First-principles data

DFT-HSE06 predicts that HfTiIr4Zn2 (P4/mmm) (remark: doubtful) has a density of states within about 0.4 eV of the Fermi level of 0.098 states/eV per atom.

DFT-PBEsol gives substitutional Pd in α-titanium (P63/mmc) (on 1 of 36 sublattice sites) a density of states within about 0.4 eV of the Fermi level of 1.297 states/eV per atom.

DFT-r2SCAN gives WMoIrRh (Pmmm) a density of states within about 0.4 eV of the Fermi level of 0.518 states/eV per atom.

DFT-PBEsol predicts that a Pt-on-Cu substitution in CsCl-type PdCu (3.12% Pt doping) (remark: doubtful) has a density of states within about 0.4 eV of the Fermi level of 1.113 states/eV per atom.